Calculated properties

Compound & Method & Remark & Activation barrier relative to the adsorbed reactant [eV] & Transition-state energy referenced to the vapour-phase reactant [eV] \\
\hline
the reaction CH3CHCH2* → CH3CCH2* + H* on Al/Cu-terminated η2-CuAl(001) (axes b < c < a) & rev-vdW-DF2 & this method missed its lab check & 1.22 & -0.05 \\